DFT results

| compound | case | method | remark | result |
|---|---|---|---|---|
| isolated slab with 8 metal-atom layers built from bulk P42/nmc ZrO2 in the (100) orientation | surface cell repeated 1 by 2, nothing adsorbed, indexed using cell edges of 3.6, 3.6 and 5.2 Å | r²SCAN+rVV10 | not checked against measurements; it may have no barrier to the lower form; only metastable | average bond length d_avg of O coordinated to 2 metal atoms at the surface with higher E_vac 2.06 Å; average Bader charge of O bonded to 2 cations at the surface with the higher vacuum level -1.26 e; average bond length d_avg of O coordinated to 3 metal atoms at the surface with higher E_vac 2.17 Å; average Bader charge of O bonded to 3 cations at the surface with the higher vacuum level -1.31 e |
| free-standing Hf0.5Zr0.5O2 slab (parent phase: non-polar orthorhombic Pbcn, orientation: (111), cation layers: 5) | Miller indices referred to a 4.9 × 5.7 × 5.2 Å cell, alternating Hf and Zr planes, under +3% biaxial strain, clean surfaces | r²SCAN+rVV10 | not checked against measurements; it may have no barrier to the lower form; only metastable | mean M–(μ_2-O) bond distance on the face with positive bound charge 1.98 Å; average net atomic charge (Bader) of oxygen with 2 cation neighbors at the polarization's positive face -1.26 e; mean M–(μ_3-O) bond distance on the face with positive bound charge 2.16 Å; average net atomic charge (Bader) of oxygen with 3 cation neighbors at the polarization's positive face -1.36 e |
| polar o-phase (Pca21) HfO2 (101) film with 8 layers of metal ions and vacuum on both sides | polar axis c, in-plane lattice relaxed, with areas as cut, with 1 × (OH⁻ added on the positive face and H⁺ added on the negative face) per 36 Å² cell | r²SCAN+rVV10 | not checked against measurements | mean M–(μ_2-O) bond distance on the face with negative bound charge 1.97 Å; average net Bader charge of O with 2 cation neighbors at the P− surface -1.25 e; mean M–(μ_3-O) bond distance on the face with negative bound charge 2.12 Å; average net Bader charge of O with 3 cation neighbors at the P− surface -1.31 e; mean length of the bonds from OH to its 2 coordinating metal ions at the negative polar termination 2.20 Å; mean Bader charge on OH bonded to 2 cations at the negative polar face -0.70 e |